Calculated properties

BiSF [No. 62] / r²SCAN shifted to the HSE06 gap with spin–orbit coupling / n_a(589 nm): 3.48 / index of refraction for b-polarized light (589 nm): 3.46 / c-axis refractive index at 589 nm: 3.35
CH2N5Rb [No. 62] / r²SCAN+rVV10 shifted to the HSE06 gap / n_a(589 nm): 1.51 / index of refraction for b-polarized light (589 nm): 1.78 / c-axis refractive index at 589 nm: 1.79
Na2AsTe2 [P212121] / r²SCAN+rVV10 shifted to the HSE06 gap / n_a(589 nm): 3.47 / index of refraction for b-polarized light (589 nm): 2.95 / c-axis refractive index at 589 nm: 3.45
Mn(OH)Cl [No. 62] / r²SCAN+U+rVV10 shifted to the HSE06 gap / n_a(589 nm): 1.79 / index of refraction for b-polarized light (589 nm): 1.81 / c-axis refractive index at 589 nm: 1.79
Sr3PoO6 [No. 14] / r²SCAN shifted to the HSE06 gap / n (λ = 589 nm, E nearly ⊥ ab): 1.94 / index of refraction for b-polarized light (589 nm): 1.96 / n(589 nm) at 9° from the a axis: 1.96
Cs2ZrBr4F2 [No. 12] / r²SCAN+rVV10 shifted to the HSE06 gap / refractive index n for 589 nm light polarised at 51° to the c axis: 1.71 / n(589 nm) at 38° from the a axis: 1.88 / index of refraction for b-polarized light (589 nm): 1.88
NaTlMg2Cl8 [No. 10] / r²SCAN shifted to the HSE06 gap / refractive index n for 589 nm light polarised at 30° to the c axis: 1.88 / index of refraction for b-polarized light (589 nm): 1.95 / n(589 nm) at 31° from the a axis: 1.96
MgFeV(P2O7)2 [No. 1] / r²SCAN+U shifted to the HSE06 gap / n(589 nm) at 53° from the b axis: 1.68 / refractive index n for 589 nm light polarised at 44° to the c axis: 1.73 / n(589 nm) at 43° from the b axis: 1.76